Simulation summary

- Sn3PtS4Se4 [Pm], Bi substituting for Sn (next to 3 S and 3 Se), 1 in 6: r²SCAN (remark: doubtful: it includes the strain energy of another functional's geometry) substitution energy 1.43 eV
- rhombohedral Pd3S8 [R-3, no. 148], Se_S (4-fold site), 1 in 24: PBEsol substitution energy 0.22 eV
- Ta4AuSiC2 [P-6m2], Cu substituting for Au, 1 in 4: PBEsol substitution energy 0.84 eV
- orthorhombic Zr2Zn3Ga3 [Pmmm, no. 47], Tl_Ga (next to 2 Ga, 6 Zn and 4 Zr), 1 in 12: r²SCAN substitution energy 1.25 eV
- Ge4SSe3 [P21], Ag substituting for Ge (site 4 of 4), 1 in 16: PET-OMAD-S (machine-learned potential) (remark: doubtful: it includes the strain energy of another functional's geometry) substitution energy 0.69 eV
- rhombohedral NaBa3RuO6 [R-3c, no. 167], Cs_Ba, 1 in 12: MACE-MPA-0 (machine-learned potential) (remark: not the ground state) substitution energy 3.18 eV
- tetragonal RbLaMo2O8 [P4/nnc, no. 126], Ba_Rb, 1 in 4: PET-MAD-S 1.6+D3(BJ) (machine-learned potential) substitution energy -2.42 eV
- Tl2BiAsTe4 [P2/m], Sn substituting for As, 1 in 4: HSE06 substitution energy -0.61 eV